compound & symmetry & system & functional & result \\
\hline
Co$_4$ThB & P6/mmm & - & r²SCAN & density 10.46 g cm⁻³; energy above the lowest-energy combination of other phases 24 meV atom⁻¹; cohesion energy 5.39 eV per atom; total density of states (TDOS) at E$_F$ 0.60 per eV per atom \\
HfLu$_3$K$_3$RbO$_7$N & Pmc2$_1$ & - & HSE & calculated bandgap 4.0 eV \\
SrThSb & P4/nmm & (001) surface & r²SCAN+rVV10 & work function Φ 1.8 eV \\
Ta$_4$C$_3$ & Pm-3m & - & r²SCAN & total magnetic moment per atom 0.0 μ_B/atom \\